First-principles data

Calculations on monoclinic CoFCl (No. 11) with hybrid DFT (HSE06) (remark: doubtful: it includes the strain energy of another functional's geometry) yield a formation energy per atom of -1.89 eV/atom.
With DFT (LDA), we obtain for tetragonal SnTi₂AsTe₂ (No. 115) a formation energy per atom of -0.57 eV/atom.
Calculations on orthorhombic Al₃BPAsSb₂ (No. 38) with r2SCAN-L yield a formation energy per atom of -0.10 eV/atom.
With DFT (PBEsol), we obtain for monoclinic In₂Ba₃As₄ (No. 12) a formation energy per atom of -0.85 eV/atom.